DFT results

| Crystal | Space group | Case | Method | Remark | E$_{surf}$ [J/m^2] |
|---|---|---|---|---|---|
| GaIn$_{4}$P$_{4}$As | I$\bar{4}$m2 | (100) surface plane, film 8.2 angstroms in thickness | vdW-DF2 | doubtful: it includes the strain energy of another functional's geometry | 0.57 |
| PtTa | P4/mmm | (101) surface plane, film 18.4 angstroms in thickness | MACE-MPA-0 (machine-learned potential) | - | 2.05 |
| GaAgRbF$_{6}$ | C2 | (100) surface plane, film 11.5 angstroms in thickness | SevenNet-0 (machine-learned potential) | doubtful | 0.24 |
| NiPd$_{2}$F$_{8}$ | C2/m | (100) surface plane, film 13.4 angstroms in thickness | DFT-HSE06 | not the ground state; doubtful: it includes the strain energy of another functional's geometry | 0.70 |